First-principles data

crystal  space group  case  functional  result
SiH2  Cmcm, no. 63  -  the Bethe-Salpeter equation (on r2SCAN's bands)  BSE binding energy of the lowest singlet exciton 0.847 eV; E(first bright exciton) − E(S_1) 0.000 meV; total oscillator strength density of the lowest-lying bright exciton 10.69 per nm³; polarization-maximized oscillator strength of the lowest bright excitonic transition 32.1 per nm³; exciton singlet–triplet splitting 286.7 meV
BaGeO3 (barium germanate)  P-1, no. 2  gap: G0W0  the Bethe-Salpeter equation (on r2SCAN's bands)  BSE binding energy of the lowest singlet exciton 0.689 eV; E(first bright exciton) − E(S_1) 236 meV; energy spacing from the lowest singlet exciton (S_1) to the first nondark one 0.000 meV; exciton singlet–triplet splitting 145.4 meV
Rb2AgPdCl5  P4/mmm, no. 123  -  the Bethe-Salpeter equation (on r2SCAN's bands)  BSE binding energy of the lowest singlet exciton 1.282 eV; E(first bright exciton) − E(S_1) 1067 meV; total oscillator strength density of the lowest-lying bright exciton 1.92 per nm³; polarization-maximized oscillator strength of the lowest bright excitonic transition 2.9 per nm³; exciton singlet–triplet splitting 577.8 meV
CaHf(NH2)6  P-1, no. 2  -  the Bethe-Salpeter equation (on r2SCAN's bands)  BSE binding energy of the lowest singlet exciton 0.984 eV; E(first bright exciton) − E(S_1) 0.000 meV; energy spacing from the lowest singlet exciton (S_1) to the first nondark one 0.000 meV; total oscillator strength density of the lowest-lying bright exciton 0.09 per nm³; polarization-maximized oscillator strength of the lowest bright excitonic transition 0.3 per nm³; exciton singlet–triplet splitting 135.8 meV
KAcS2  R-3m, no. 166  -  the Bethe-Salpeter equation (on r2SCAN's bands)  BSE binding energy of the lowest singlet exciton 0.502 eV; E(first bright exciton) − E(S_1) 70 meV; energy spacing from the lowest singlet exciton (S_1) to the first nondark one 2 meV; total oscillator strength density of the lowest-lying bright exciton 3.80 per nm³; polarization-maximized oscillator strength of the lowest bright excitonic transition 5.7 per nm³; exciton singlet–triplet splitting 135.2 meV
anti-PbCl2-type caesium sulfide  -  -  the Bethe-Salpeter equation (on r2SCAN's bands)  BSE binding energy of the lowest singlet exciton 0.372 eV
SbO2F  Cc  -  the Bethe-Salpeter equation (on r2SCAN's bands)  BSE binding energy of the lowest singlet exciton 0.476 eV; E(first bright exciton) − E(S_1) 143 meV; total oscillator strength density of the lowest-lying bright exciton 0.41 per nm³; exciton singlet–triplet splitting 145.5 meV
Sn2(BO3)Br  P321, no. 150  gap: G0W0  the Bethe-Salpeter equation (on r2SCAN's bands)  BSE binding energy of the lowest singlet exciton 0.371 eV; E(first bright exciton) − E(S_1) 0.000 meV; total oscillator strength density of the lowest-lying bright exciton 3.18 per nm³; polarization-maximized oscillator strength of the lowest bright excitonic transition 4.8 per nm³; exciton singlet–triplet splitting 299.6 meV
thoreaulite (SnTa2O6)  -  -  the Bethe-Salpeter equation (on r2SCAN's bands)  BSE binding energy of the lowest singlet exciton 0.301 eV; energy spacing from the lowest singlet exciton (S_1) to the first nondark one 145 meV; exciton singlet–triplet splitting 12.8 meV
RbNbCl6  F-43m, no. 216  -  the Bethe-Salpeter equation (on r2SCAN's bands)  BSE binding energy of the lowest singlet exciton 1.822 eV; E(first bright exciton) − E(S_1) 619 meV; total oscillator strength density of the lowest-lying bright exciton 0.79 per nm³; exciton singlet–triplet splitting 279.8 meV
CsNaSe  P4/nmm  -  the Bethe-Salpeter equation (on r2SCAN's bands)  BSE binding energy of the lowest singlet exciton 0.306 eV; E(first bright exciton) − E(S_1) 0.000 meV; energy spacing from the lowest singlet exciton (S_1) to the first nondark one 0.000 meV; total oscillator strength density of the lowest-lying bright exciton 1.29 per nm³; polarization-maximized oscillator strength of the lowest bright excitonic transition 1.9 per nm³
CaBr2 (calcium bromide)  P-3m1, no. 164  -  the Bethe-Salpeter equation (on r2SCAN's bands)  BSE binding energy of the lowest singlet exciton 1.055 eV; E(first bright exciton) − E(S_1) 0.000 meV; total oscillator strength density of the lowest-lying bright exciton 0.83 per nm³; exciton singlet–triplet splitting 121.7 meV
Na2Si3O7 (sodium trisilicate)  Cmc21, no. 36  gap: G0W0  the Bethe-Salpeter equation (on r2SCAN's bands)  BSE binding energy of the lowest singlet exciton 1.301 eV; E(first bright exciton) − E(S_1) 0.000 meV; energy spacing from the lowest singlet exciton (S_1) to the first nondark one 0.000 meV; total oscillator strength density of the lowest-lying bright exciton 0.29 per nm³; polarization-maximized oscillator strength of the lowest bright excitonic transition 0.9 per nm³; exciton singlet–triplet splitting 242.3 meV
Sb2O2(SO4)  C2  -  the Bethe-Salpeter equation (on r2SCAN's bands)  BSE binding energy of the lowest singlet exciton 0.918 eV; E(first bright exciton) − E(S_1) 0.000 meV; energy spacing from the lowest singlet exciton (S_1) to the first nondark one 0.000 meV; total oscillator strength density of the lowest-lying bright exciton 2.52 per nm³; polarization-maximized oscillator strength of the lowest bright excitonic transition 7.5 per nm³; exciton singlet–triplet splitting 803.7 meV
BiTaO4  C2/c  -  the Bethe-Salpeter equation (on r2SCAN's bands)  BSE binding energy of the lowest singlet exciton 0.312 eV; E(first bright exciton) − E(S_1) 0.000 meV; total oscillator strength density of the lowest-lying bright exciton 2.98 per nm³
KTaO3  Pm-3m  -  the Bethe-Salpeter equation (on r2SCAN's bands)  BSE binding energy of the lowest singlet exciton 0.228 eV; E(first bright exciton) − E(S_1) 15 meV
NaNbN2  Pna21, no. 33  -  the Bethe-Salpeter equation (on r2SCAN's bands)  BSE binding energy of the lowest singlet exciton 0.367 eV; E(first bright exciton) − E(S_1) 0.000 meV; energy spacing from the lowest singlet exciton (S_1) to the first nondark one 0.000 meV; total oscillator strength density of the lowest-lying bright exciton 2.65 per nm³; polarization-maximized oscillator strength of the lowest bright excitonic transition 7.9 per nm³; exciton singlet–triplet splitting 82.6 meV
NH4SnCl3  Pnma, no. 62  -  the Bethe-Salpeter equation (on r2SCAN's bands)  BSE binding energy of the lowest singlet exciton 0.611 eV; E(first bright exciton) − E(S_1) 0.000 meV; energy spacing from the lowest singlet exciton (S_1) to the first nondark one 0.000 meV; total oscillator strength density of the lowest-lying bright exciton 0.38 per nm³; polarization-maximized oscillator strength of the lowest bright excitonic transition 1.1 per nm³; exciton singlet–triplet splitting 796.2 meV
RbOH  Cmc21  -  the Bethe-Salpeter equation (on r2SCAN's bands)  BSE binding energy of the lowest singlet exciton 0.886 eV; E(first bright exciton) − E(S_1) 173 meV; energy spacing from the lowest singlet exciton (S_1) to the first nondark one 173 meV; total oscillator strength density of the lowest-lying bright exciton 1.31 per nm³; polarization-maximized oscillator strength of the lowest bright excitonic transition 3.9 per nm³; exciton singlet–triplet splitting 175.8 meV
RbAgO2  Cmcm  -  the Bethe-Salpeter equation (on r2SCAN's bands)  BSE binding energy of the lowest singlet exciton 1.901 eV; energy spacing from the lowest singlet exciton (S_1) to the first nondark one 710 meV; exciton singlet–triplet splitting 431.8 meV
CsLi2BrCl2  Immm  -  the Bethe-Salpeter equation (on r2SCAN's bands)  BSE binding energy of the lowest singlet exciton 0.950 eV; E(first bright exciton) − E(S_1) 0.000 meV; energy spacing from the lowest singlet exciton (S_1) to the first nondark one 0.000 meV; total oscillator strength density of the lowest-lying bright exciton 1.43 per nm³; polarization-maximized oscillator strength of the lowest bright excitonic transition 4.3 per nm³; exciton singlet–triplet splitting 179.5 meV
BrCl (bromine chloride)  Cmcm, no. 63  -  the Bethe-Salpeter equation (on r2SCAN's bands)  BSE binding energy of the lowest singlet exciton 1.302 eV; E(first bright exciton) − E(S_1) 991 meV; total oscillator strength density of the lowest-lying bright exciton 16.80 per nm³; polarization-maximized oscillator strength of the lowest bright excitonic transition 50.4 per nm³; exciton singlet–triplet splitting 574.9 meV
orthorhombic thallium(I) fluoride  Pbcm, no. 57  -  the Bethe-Salpeter equation (on r2SCAN's bands)  BSE binding energy of the lowest singlet exciton 0.315 eV; E(first bright exciton) − E(S_1) 0.000 meV; total oscillator strength density of the lowest-lying bright exciton 3.61 per nm³; polarization-maximized oscillator strength of the lowest bright excitonic transition 10.8 per nm³
Mg2RuH6  Fm-3m, no. 225  -  the Bethe-Salpeter equation (on r2SCAN's bands)  BSE binding energy of the lowest singlet exciton 0.629 eV
HgSO3F  P-1, no. 2  -  the Bethe-Salpeter equation (on r2SCAN's bands)  BSE binding energy of the lowest singlet exciton 1.356 eV; E(first bright exciton) − E(S_1) 0.000 meV; energy spacing from the lowest singlet exciton (S_1) to the first nondark one 0.000 meV; total oscillator strength density of the lowest-lying bright exciton 4.34 per nm³; polarization-maximized oscillator strength of the lowest bright excitonic transition 13.0 per nm³; exciton singlet–triplet splitting 963.2 meV
PbFCl-type strontium fluoroiodide  -  -  the Bethe-Salpeter equation (on r2SCAN's bands)  BSE binding energy of the lowest singlet exciton 0.642 eV; E(first bright exciton) − E(S_1) 177 meV; total oscillator strength density of the lowest-lying bright exciton 7.25 per nm³; polarization-maximized oscillator strength of the lowest bright excitonic transition 10.9 per nm³; exciton singlet–triplet splitting 182.2 meV
K2(ClF4)(HF2)  P-1, no. 2  gap: G0W0  the Bethe-Salpeter equation (on r2SCAN's bands)  BSE binding energy of the lowest singlet exciton 4.806 eV; E(first bright exciton) − E(S_1) 2313 meV; energy spacing from the lowest singlet exciton (S_1) to the first nondark one 1850 meV; total oscillator strength density of the lowest-lying bright exciton 0.77 per nm³; polarization-maximized oscillator strength of the lowest bright excitonic transition 2.3 per nm³; exciton singlet–triplet splitting 823.4 meV
AlNbO4 (aluminium niobate)  Pbcn, no. 60  -  the Bethe-Salpeter equation (on r2SCAN's bands)  BSE binding energy of the lowest singlet exciton 0.570 eV; E(first bright exciton) − E(S_1) 12 meV; energy spacing from the lowest singlet exciton (S_1) to the first nondark one 12 meV; total oscillator strength density of the lowest-lying bright exciton 2.03 per nm³; polarization-maximized oscillator strength of the lowest bright excitonic transition 6.1 per nm³; exciton singlet–triplet splitting 106.5 meV